Calculated properties

- a-In–Ga–Zn–O with cation ratio In:Ga:Zn = 10:1:1, O atom (bonded to 3 In; 3.99 Å from the defect) at an O vacancy (charge +2; the missing O was bonded to 2 In and 1 Zn; nearest metals Zn at 2.2 Å, In at 2.3 Å, In at 2.9 Å, Ga at 3.0 Å and In at 3.6 Å): DFT-r2SCAN (remark: such values missed their lab check; a learned potential made the glass) quadrupole coupling C_Q of ¹⁷O 4.14 MHz, field-gradient asymmetry η 0.81
- Zn4SeS3 [P-43m], silver in an interstitial position, an ordered alloy: r²SCAN with HSE06 band edges (remark: a lower state may be missing; less sure for a partly filled d or f shell; the host's gap may be too narrow) transition level above valence band (+1/-1) 2.87 eV, transition level below conduction band (+1/-1) 0.17 eV
- NiAl [Pm-3m], adsorbed atomic H on the (110) surface, unreconstructed, with the step along [1-11], on the vicinal (5 4 -1) surface with terraces 10.5 Å wide, one H per 9.9 Å of step, with H at the step, bonded to 1 Ni of the step's edge and 1 Al of the step's edge: DFT-PBEsol height above the unrelaxed step edge (the lower of its 2 distinct values) 0.91 Å, height above the unrelaxed step edge (the higher of its 2 distinct values) 0.98 Å, offset from the unrelaxed step edge towards the lower terrace (the lower of its 2 distinct values) 0.36 Å, offset from the unrelaxed step edge towards the lower terrace (the higher of its 2 distinct values) 0.50 Å, shortest H-Ni distance (the lower of its 2 distinct values) 1.59 Å, shortest H-Ni distance (the higher of its 2 distinct values) 1.62 Å
- fluorinated wurtzite ZnO(10-10) with 11.9 F/nm², ligand transfer F* + TiBr4 → Br* + TiFBr3, which hands Br to a top Zn atom (originally bonded to 4 F and 1 O), 1.34 nm² cell: transition-state theory on ωB97M-V//r²SCAN+rVV10 (remark: r2SCAN+rVV10 missed its lab check on barriers; a higher saddle may lie on the way; a ligand has nearly transferred in the adsorbed state; a lower path may exist; the barrier may be largely the molecule's release from another site; the surface is metastable, as it has a lower form) log10 of the rate constant of crossing the barrier in s⁻¹ (from the adsorbed state, 150 °C) 2.2, log10 of the rate constant of crossing the barrier in s⁻¹ (from the adsorbed state, 250 °C) 4.4, log10 of the rate constant of crossing the barrier in s⁻¹ (from the adsorbed state, 350 °C) 5.9
- reaction SiH3CH3* → CH3* + SiH3* on Si-terminated PtSi(011) (axes b < a < c) precovered with 3.8 CH3 per nm², 1.58 nm² cell: optB88-vdW//rev-vdW-DF2 (remark: the same calculation in rev-vdW-DF2 missed its lab check on clean surfaces' barriers; it binds differently on the clean surface) energy of the transition state less that on the clean surface, both relative to the gas 0.03 eV
- In3AlAs4 [P-43m], substitutional niobium impurity at the aluminum site, an ordered alloy, in the growth that favours it most, with chemical potentials relative to the elements of -0.91 eV for Nb and -0.49 eV for Al: r²SCAN+rVV10 with HSE06 band edges (remark: not checked against measurements) formation energy with Fermi level at valence band top (charge +2) 1.37 eV, formation energy with Fermi level at valence band top (charge +1) 1.67 eV, formation energy with Fermi level at valence band top (charge 0) 2.24 eV, formation energy with Fermi level at valence band top (charge -1) 4.07 eV, formation energy with Fermi level in mid gap 2.19 eV
- clean (110) surface of molybdenum, band of the C-C stretch of CH bonded to two C and Co (mixed with the bend of CH bonded to two C and Co; the higher in wavenumber of 2 such; 2 modes per cell) at the reacting site after the step CoCp(CO)2 → Co(C5H5)(CO)* + CO*, 1.1 nm² cell: r²SCAN+rVV10 (remark: the product may have lower forms) mean length of the stretching bonds 1.428 Å, Cartesian force constant between the bond's two atoms (along the bond) 27.4 eV/Å², share of the named motion in the band 74 %
- amorphous In-Ga oxide (In:Ga = 2:1), H atom (neighbours Ga at 1.66 Å (which has 3 O), In at 2.19 Å (5 O), In at 2.44 Å (5 O); nearest O at 2.66 and 2.84 Å) at an O vacancy holding two H (charge +2; as one H on metal and a hydroxyl; the missing O was bonded to 2 In and 2 Ga; nearest metals Ga at 1.9 Å, In at 2.2 Å, In at 2.3 Å, Ga at 3.3 Å and Ga at 3.5 Å): HSE06 on r²SCAN geometries (remark: such values missed their lab check, which had only other elements; a learned potential made the glass) quadrupole coupling C_Q of ²H 0.056 MHz, field-gradient asymmetry η 0.50
- amorphous In-Ga-Zn oxide (In:Ga:Zn = 5:1:6), O atom (neighbours Ga at 1.89 Å (which has 4 O), Zn at 1.96 Å (4 O), In at 2.24 Å (5 O), Zn at 2.27 Å (5 O)), defect-free, quenched sample 6: r²SCAN ΔSCF (remark: not checked against measurements; a learned potential made the glass) core-level O 1s binding-energy shift (relative to its element's mean in the defect-free film) 0.40 eV
- amorphous In-Ga-Zn oxide (In:Ga:Zn = 1:3:2), O atom (of those within 4 Å) whose 1s level changes most at an O vacancy holding one H (charge +1): HSE06 ΔSCF on r²SCAN geometries (remark: not checked against measurements; a learned potential made the glass; some sites include a lasting rearrangement of the glass) scatter (1σ) of the core-level O 1s binding-energy shift (over 24 sites) 0.52 eV
- TiO2 in the rutile structure with Y on 2 of the Ti sites and 1 O site left vacant in 8 formula units, lowest arrangement found, (110) film clamped to the lattice of IrO2, space group Cm: DFT-PBEsol (remark: not checked against measurements; the rutile cell may be better seen as another phase, as it has trigonal-prismatic sites; the rutile cell is partly reconstructed; for one orientation of the dopants; the film keeps a shear from its dopants' order) strain imposed on the film's plane through the basal lattice constant (positive if tensile) -5.80 %, strain imposed on the film's plane through lattice constant c (positive if tensile) 1.10 %
- gaseous InF(NH2)2, name: diamidofluoroindium: G0W0@ωB97X-D3(BJ)//ωB97X-D3(BJ) (remark: not checked against measurements) binding energy of occupied level 8 (counted from the highest, with levels of like energy grouped) 24.5 eV, binding energy of occupied level 9 (counted from the highest, with levels of like energy grouped) 25.1 eV, binding energy of occupied level 10 (counted from the highest, with levels of like energy grouped) 26.8 eV, binding energy of occupied level 11 (counted from the highest, with levels of like energy grouped) 34.1 eV